With HSE, we obtain for the (100) surface of CaIrB in C2/m (7.0 Å film) (remark: doubtful: it includes the strain energy of another functional's geometry) a surface energy of 2.0 J/m2.